First-principles data

Task: estimate the HSE06 result for a triclinic NaBH3(100) slab [P-1, No. 2] (14.3 Å thick film) (remark: doubtful: a missing or small moment may come from starting with too little spin, or none).
Answer: vacuum work function 4.00 eV